First-principles data

At the GGA-PBEsol level, LaMnSbO6 [No. 149] (under biaxial strain of -2% in the (10-10) plane) shows a largest local magnetic moment (spin contribution) of 2.492 μB, a strain-induced change in total energy of 7.279 meV per atom and an average in-plane normal stress (+ tensile, − compressive) of -4.474 GPa.
According to HSE06 hybrid DFT, TiVMo2O6 [No. 146] (remark: doubtful) has a largest local magnetic moment (spin contribution) of 2.256 μB.
According to rev-vdW-DF2+SOC, Mn3Te4 [No. 166] has a largest local magnetic moment (spin contribution) of 3.957 μB and a maximum absolute local orbital moment of 0.055 μB.
According to HSE06 hybrid DFT, ScV3O6 [No. 146] has a largest local magnetic moment (spin contribution) of 1.675 μB.
According to optB88-vdW+U, β-Co2As2O7 [C2/m] (at 10 GPa) has a largest local magnetic moment (spin contribution) of 2.739 μB.
At the PBEsol+SOC level, Cu2MnSiSe4 [No. 121] (under biaxial strain of +1.6% in the (001) plane) shows a largest local magnetic moment (spin contribution) of 4.245 μB and a maximum absolute local orbital moment of 0.017 μB.
At the HSE06 hybrid DFT level, Sr2CrNbO6 [No. 12] (remark: not the ground state) shows a largest local magnetic moment (spin contribution) of 2.555 μB.
At the HSE06 hybrid DFT level, V3O4 [No. 139] (remark: doubtful) shows a largest local magnetic moment (spin contribution) of 2.062 μB.
At the r²SCAN+SOC level, alpha-oxygen [No. 12] (at 1.5 GPa) shows a largest local magnetic moment (spin contribution) of 0.834 μB and a maximum absolute local orbital moment of 0.001 μB.
At the r²SCAN+SOC level, MgNiO2 [No. 47] shows a largest local magnetic moment (spin contribution) of 1.543 μB and a maximum absolute local orbital moment of 0.077 μB.
At the BLYP level, SrMoF6 [No. 149] ((11-20) biaxial strain, ε∥ = +1.6%, ε⊥ = 0) shows a largest local magnetic moment (spin contribution) of 1.046 μB.
At the HSE06 hybrid DFT level, PbMoF6 [R-3] shows a largest local magnetic moment (spin contribution) of 1.290 μB.